Q: What does mBEEF give for Ga3PSb2 [P3m1] (under an applied pressure of 2 GPa)?
A: The volume is 25.1 Å³/atom.

Task: estimate the PET-MAD-S 1.6 (machine-learned potential) result for Ge11Si5 [P3m1].
Answer: volume 22.0 Å³/atom

Q: What does r²SCAN give for Ga2SbSe4 [I4/m]?
A: The volume is 26.9 Å³/atom.

Task: estimate the GGA-PBEsol result for TiSiC2 [P-4m2] (under an applied pressure of 4.5 GPa).
Answer: volume 11.4 Å³/atom